Calculated properties

* Mn3O8Sr2 in C2/m, T/K = 300: r2SCAN+U cubic forces at classical thermal displacements percent of harmonic 14, four phonon percent of heat carrying phonons scattering 2, tunnelling percent of conductivity 2
* BaCuN in C2/c: HSE06 + spin-orbit coupling undoped Seebeck coefficient (300 K) -551 μV/K, undoped Seebeck coefficient (600 K) -340 μV/K, undoped Seebeck coefficient (900 K) -263 μV/K